Simulation summary

[r2SCAN] InAlB2N4 (Pm) (remark: without LO-TO splitting): ω_max(Γ) = 1077 cm^-1
[r2SCAN] Pb3O4 (lead oxide) (Pbam), +1.5% (100) biaxial strain, out-of-plane dimension fixed: E_strain = 3.683 meV/atom, mean biaxial stress (tension positive) = 2.210 GPa
[PBEsol] Ca2TaN3 (calcium tantalum nitride) (C2/c): m_e* = 0.48 m0
[SCAN] Rb2TeBr4I2 (I4/m): mean atomic volume = 38.4 Å³/atom
[PET-OMat-S (machine-learned potential)] Pt-Pd-Au compound Pt10PdAu (C2/m): transverse acoustic velocity v_T in polycrystalline form = 1.444 km s⁻¹, Debye characteristic temperature from elastic data = 194.6 K
[r2SCAN] In4NPAs2 (R3m), uniaxial strain ε = +1% along [1-100]: min. optical phonon freq. at Γ (imag. as negative) = 35.29 cm^-1
[PBEsol] W-Mo-Pt-Al compound WMoPtAl (F-43m): C44 = 97.58 GPa, VRH Poisson's ratio = 0.382, polycrystalline longitudinal sound velocity = 4.879 km s⁻¹, transverse acoustic velocity v_T in polycrystalline form = 2.134 km s⁻¹, Debye characteristic temperature from elastic data = 290.8 K
[LDA] HfSnGe2O8 (Cmmm): m_e* = 0.29 m0